Simulation summary

When an isolated sheet of NbWSSe3 (Pmn21) (4 ML) is calculated with HSE06+D3(BJ), the density of states within about 0.2 eV of the Fermi level is 0.315 states/eV per atom.
We ran DFT-HSE06 on the (1 1 0) surface plane of TaNb9 (P4/mmm) (thickness t = 4.6 Å) and found that its density of states within about 0.2 eV of the Fermi level is 0.841 states/eV per atom.
When a film, in (100) orientation, of NiHfAs2 (≈10-Å-thick layer with the outermost As substituted by Sb, indices in the ordered crystal's lattice basis) is calculated with HSEsol, the density of states within about 0.2 eV of the Fermi level is 0.422 states/eV per atom.
When a film, in (110) orientation, of NbRhAl2 (≈8-Å-thick layer with the outermost Al substituted by Cu, indices in the ordered crystal's lattice basis) is calculated with BLYP, the density of states within about 0.2 eV of the Fermi level is 0.863 states/eV per atom.
When the (0 1 0) surface plane of Au9Sn (C2/m) (thickness t = 6.2 Å) is calculated with DFT-r2SCAN, the density of states within about 0.2 eV of the Fermi level is 0.329 states/eV per atom.
When the (001) surface of Cr2As (P4/nmm) (12.4 Å film) is calculated with DFT-PBEsol, the density of states within about 0.2 eV of the Fermi level is 0.735 states/eV per atom, the spin polarisation near the Fermi level is -5.06 % and the largest spin moment on one atom is 1.889 μB.
We ran rev-vdW-DF2 on HfTa4Nb5 (P4/mmm) and found that its density of states within about 0.2 eV of the Fermi level is 1.505 states/eV per atom.
We ran r2SCAN+D3(BJ) on the (1 0 1) surface plane of YbPb (P4/mmm) (thickness t = 13.8 Å) and found that its density of states within about 0.2 eV of the Fermi level is 0.392 states/eV per atom.